Calculations on Fe<sub>2</sub>Ga<sub>4</sub>Sc (space group No. 139) with DFT-PBEsol yield a lowest optical phonon frequency at Γ (imaginary shown as negative) of 90.83 cm⁻¹. With DFT-PBEsol, we obtain for O<sub>2</sub>Si (space group No. 141) (uniaxially strained by +1% along [100]) a lowest optical phonon frequency at Γ (imaginary shown as negative) of -30.00 cm⁻¹, an average electronic part of the relative permittivity of 1.890 and a mean long-wavelength refractive index of 1.375. Experiment gives unstrained O2Si (amorphous, fused silica) a refractive index of 1.459 (fiber). Experiment gives unstrained O2Si (α-quartz, P3121) an electronic permittivity of 2.4. With PBEsol+D3(BJ)-ATM, we obtain for AlCd<sub>7</sub> (space group No. 225) a lowest optical phonon frequency at Γ (imaginary shown as negative) of 44.02 cm⁻¹. With SevenNet-l3i5 (machine-learned potential), we obtain for AgAl<sub>4</sub>CoPt<sub>2</sub> (space group No. 65) (remark: doubtful: it relaxed to a cell whose proportions differ from the given one's by over 8%) a lowest optical phonon frequency at Γ (imaginary shown as negative) of 15.05 cm⁻¹. Calculations on CrIr<sub>5</sub>Sc<sub>6</sub> (space group No. 71) with PET-OMat-S (machine-learned potential) yield a lowest optical phonon frequency at Γ (imaginary shown as negative) of 85.34 cm⁻¹. Calculations on C<sub>5</sub>TaV<sub>4</sub> (space group No. 87) with PET-OMat-S (machine-learned potential) yield a lowest optical phonon frequency at Γ (imaginary shown as negative) of 175.4 cm⁻¹. Calculations on Cd<sub>5</sub>HgSe<sub>3</sub>Te<sub>3</sub> (space group No. 6) with SevenNet-0 (machine-learned potential) yield a lowest optical phonon frequency at Γ (imaginary shown as negative) of 20.31 cm⁻¹. With PET-OMAD-S (machine-learned potential), we obtain for In<sub>2</sub>Zn<sub>5</sub> (space group No. 166) a lowest optical phonon frequency at Γ (imaginary shown as negative) of 35.67 cm⁻¹. Calculations on BCoNi (space group No. 39) with PET-OMat-S (machine-learned potential) yield a lowest optical phonon frequency at Γ (imaginary shown as negative) of 123.1 cm⁻¹. With PET-OMat-S (machine-learned potential), we obtain for Co<sub>2</sub>Fe<sub>3</sub>Mn<sub>3</sub>Pt<sub>2</sub> (space group No. 99) a lowest optical phonon frequency at Γ (imaginary shown as negative) of 57.12 cm⁻¹. With DFT-PBEsol, we obtain for Co<sub>3</sub>MoSi<sub>2</sub> (space group No. 123) a lowest optical phonon frequency at Γ (imaginary shown as negative) of 126.0 cm⁻¹. With PET-MAD-S 1.6 (machine-learned potential), we obtain for V5Pb (space group Cmmm) a lowest optical phonon frequency at Γ (imaginary shown as negative) of 104.0 cm⁻¹. Calculations on Ge<sub>2</sub>RuTa<sub>2</sub> (space group No. 127) with PET-OMat-S (machine-learned potential) yield a lowest optical phonon frequency at Γ (imaginary shown as negative) of 62.67 cm⁻¹. Calculations on FeNi<sub>3</sub>Ti<sub>4</sub> (space group No. 123) with EAM (force field) yield a lowest optical phonon frequency at Γ (imaginary shown as negative) of 101.8 cm⁻¹. Calculations on Ti2NbMoC3 (space group Cm) with PET-OMat-S (machine-learned potential) yield a lowest optical phonon frequency at Γ (imaginary shown as negative) of 191.5 cm⁻¹. With MACE-MPA-0 (machine-learned potential), we obtain for Ba<sub>4</sub>GaO<sub>8</sub>Ta (space group No. 65) a lowest optical phonon frequency at Γ (imaginary shown as negative) of 70.85 cm⁻¹.